First-principles data

Compound & Case & Method & Remark & Surface stress along the cell's 5.27 Å edge (positive if tensile) [N/m] & Surface stress perpendicular to the cell's 5.27 Å edge (positive if tensile) [N/m] & Magnitude of the shear surface stress along the cell's 5.27 Å edge [N/m] \\
\hline
isolated slab with 12 metal-atom layers built from bulk ferroelectric Pca21 ZrO2 in the (011) orientation & polar direction c, 38 Å² surface cell with 1 F⁻ attached to the positive face and 1 O exchanged for F on the negative face & r2SCAN+rVV10 & not checked against measurements & -0.10 & 3.70 & 0.02 \\
freestanding (110)-oriented monoclinic Hf0.5Zr0.5O2 (P21/c) thin film with a thickness of 8 cation layers & Hf and Zr on alternate atomic planes, top and bottom surfaces each with 1 × (2 F in place of one O) per 38 Å² cell & r2SCAN+rVV10 & not checked against measurements & -0.74 & 0.90 & 0.33 \\